Computed values

Within r2SCAN+rVV10, the (001) surface of orthorhombic Sr3GaP3 [Cmce, no. 64] is found to have a surface formation energy of 0.6 J m⁻².

orthorhombic GaAs3O6 [Cmc2_1, no. 36] was studied in r2SCANh, where its formation energy from the elements equals -1.3 eV atom⁻¹.

Dy2Ni3Ga5 [Ibam] was studied in r2SCAN, where its atomic volume equals 16 Å³ per atom.

Within r2SCAN, orthorhombic MgSiAsP [I2_12_12_1, no. 24] is found to have a ρ of 2.98 g cm⁻³, an energy relative to the most stable decomposition products of 4 meV/atom and an E_coh of 3.63 eV atom⁻¹.